DFT results

CaTb₃Sc₄Te₈ [#166] | DFT (r2SCAN) | formation energy from the elements -1.44 eV per atom
Rb₃Ag₂GaS₄ [#14] | r2SCAN+rVV10 | formation energy from the elements -0.95 eV per atom
thortveitite-type Y₂Si₂O₇ | DFT (r2SCAN) | formation energy from the elements -3.50 eV per atom
Mg₅In₂Ga [#140] | DFT (r2SCAN) | formation energy from the elements -0.11 eV per atom
NaBiTi₂O₂F₈ [#5] | r2SCANh | formation energy from the elements -3.23 eV per atom
BaPb₄O₅ [#85] | HSEsol | formation energy from the elements -1.38 eV per atom
TcI₃ [#59] | r2SCAN+rVV10 | formation energy from the elements -0.17 eV per atom
KAu2In3 [P6/mmm] | DFT (PBEsol) | formation energy from the elements -0.20 eV per atom